Calculated properties

Ti₃V₂N₄ (C2/m, monoclinic) (at 4 GPa) was studied in r2SCAN, where its Debye temperature from elastic constants equals 842.3 K. CTi₂ (P-3m1, trigonal) (at the lattice parameters of CV₂) was studied in PBEsol, where its Debye temperature from elastic constants equals 654.5 K. Within PBEsol, TaCoNi (Cmcm, orthorhombic) is found to have a Debye temperature from elastic constants of 385.7 K. Nb₆W₅Ni (Immm, orthorhombic) was studied in r2SCAN, where its Debye temperature from elastic constants equals 345.1 K. Within PBEsol, Sr₂Pd₂Ag (Immm, orthorhombic) is found to have a Debye temperature from elastic constants of 217.3 K. Within GFN1-xTB (tight binding), ordered Si₀.₅Ge₀.₅ (Pnnm, orthorhombic) is found to have a Debye temperature from elastic constants of 382.7 K. Within PBEsol, PdNi2Sn (P4/mmm) is found to have a Debye temperature from elastic constants of 383.1 K. Within r2SCAN, Rb₃KCd₂Pb₂ (Pm, monoclinic) is found to have a Debye temperature from elastic constants of 115.8 K. Within PBEsol, Mg2CuAlSe4 (I-42m) is found to have a Debye temperature from elastic constants of 258.2 K. Na₂Al₂SeS₃ (C2, monoclinic) was studied in PBEsol, where its Debye temperature from elastic constants equals 243.1 K. Ba₂SnOS₃ (Immm, orthorhombic) was studied in r2SCAN, where its Debye temperature from elastic constants equals 289.8 K. Zr2InTe4 (P2/m) was studied in HSE06, where its Debye temperature from elastic constants equals 179.4 K. Al2SeS (P2/m) was studied in PBEsol, where its Debye temperature from elastic constants equals 252.1 K. Ta₆O (C2/m, monoclinic) was studied in PBEsol, where its Debye temperature from elastic constants equals 319.3 K. SrSn2Te3 (P-3m1) was studied in HSE12, where its Debye temperature from elastic constants equals 215.1 K. Within r2SCAN, CoSnAl₂ (Cmcm, orthorhombic) is found to have a Debye temperature from elastic constants of 404.1 K.